Simulation summary

## Cu2S3Sr2 (C2/m)
r²SCAN results
electron effective mass in a direction tilted 3 degrees from the perpendicular to the ab plane: 0.30 mₑ
effective mass of electrons along the crystallographic b axis: 0.48 mₑ
electron effective mass along a direction 3° from [100]: 0.96 mₑ